## P3N5 (P21/c)
r2SCAN results
calculated band gap E_g: 3.93 eV
experimental value: P3N5 (amorphous): optical gap 5.1 eV (film, approximate value)

## Ca2SCl2 (R-3m)
r2SCAN+rVV10 results
calculated band gap E_g: 4.11 eV